With r2SCAN, we obtain for brittle cleavage on a (110) plane containing an interstitial hydrogen layer in Mo (space group Im3̄m, no. 229) (Γ_H = 3.56 nm⁻² (1 per 4 primitive 2D cells), cell charge q = 0, cleaved between atomic planes spaced by 2.23 Å) a change in relaxed cleavage energy per hydrogen atom (energy of segregation from the crystal to the cleaved surface, negative means embrittlement) of -1.40 eV and a change in relaxed work of separation ΔW_sep/W_sep,0 relative to the pure crystal of -13.1 %.
Calculations on cleavage through a sheet of interstitial H in the (111) plane of Ge (space group Fd-3m) (7.16 H per nm² or 1 per primitive cell of the plane, neutral cell, cut between atomic planes 2.46 Å apart) with r2SCAN (remark: not checked against measurements; the guests' form in the crystal is probably only metastable) yield a change in relaxed cleavage energy per hydrogen atom (energy of segregation from the crystal to the cleaved surface, negative means embrittlement) of -1.97 eV, a change in relaxed work of separation ΔW_sep/W_sep,0 relative to the pure crystal of -92.9 % and a relaxed W_sep (total for the two surfaces) of 0.173 J/m^2.
With PBEsol, we obtain for brittle cleavage on a (0001) plane containing an interstitial hydrogen layer in Co (space group P6₃/mmc, no. 194) (H areal density 19.12 nm⁻², i.e. 1 per 2D primitive cell, uncharged cell, interlayer spacing 1.98 Å at the cut) a change in relaxed cleavage energy per hydrogen atom (energy of segregation from the crystal to the cleaved surface, negative means embrittlement) of -0.55 eV and a change in relaxed work of separation ΔW_sep/W_sep,0 relative to the pure crystal of -33.2 %.
Calculations on cleavage through a sheet of interstitial H in the (10-10) plane of AlN (space group P63mc) (wurtzite structure, 1.62 H per nm² or 1 per 4 primitive cells of the plane, neutral cell, cut between atomic planes 1.79 Å apart, with Al and N outermost on both sides) with PBEsol on rescaled r2SCAN geometries (remark: not checked against measurements; may depend on the slab's thickness) yield a change in relaxed cleavage energy per hydrogen atom (energy of segregation from the crystal to the cleaved surface, negative means embrittlement) of -2.95 eV, a change in relaxed work of separation ΔW_sep/W_sep,0 relative to the pure crystal of -16.2 % and a relaxed W_sep (total for the two surfaces) of 3.93 J/m^2.
With r2SCAN+rVV10 on r2SCAN geometries, we obtain for cleavage through a sheet of interstitial H in the (111) plane of Al (space group Fm-3m) (4.84 H per nm² or 1 per 3 primitive cells of the plane, neutral cell, cut between atomic planes 2.30 Å apart) a change in relaxed cleavage energy per hydrogen atom (energy of segregation from the crystal to the cleaved surface, negative means embrittlement) of -0.59 eV and a change in relaxed work of separation ΔW_sep/W_sep,0 relative to the pure crystal of -20.8 %.
With RPBE on rescaled r2SCAN geometries, we obtain for brittle cleavage on a (111) plane containing an interstitial hydrogen layer in Cu (space group Fm3̄m, no. 225) (Γ_H = 4.52 nm⁻² (1 per 4 primitive 2D cells), cell charge q = 0, cleaved between atomic planes spaced by 2.06 Å) a change in relaxed cleavage energy per hydrogen atom (energy of segregation from the crystal to the cleaved surface, negative means embrittlement) of -0.67 eV and a change in relaxed work of separation ΔW_sep/W_sep,0 relative to the pure crystal of -20.5 %.
Calculations on brittle cleavage on a (111) plane containing an interstitial hydrogen layer in Si (space group Fd3̄m, no. 227) (Γ_H = 1.95 nm⁻² (1 per 4 primitive 2D cells), cell charge q = 0, cleaved between atomic planes spaced by 2.36 Å) with r2SCAN+rVV10 on r2SCAN geometries (remark: not checked against measurements; may be of another magnetic state; may depend on the slab's thickness; less certain, as the guest may lift the face's reconstruction) yield a change in relaxed cleavage energy per hydrogen atom (energy of segregation from the crystal to the cleaved surface, negative means embrittlement) of -2.45 eV, a change in relaxed work of separation ΔW_sep/W_sep,0 relative to the pure crystal of -23.2 % and a relaxed W_sep (total for the two surfaces) of 2.53 J/m^2.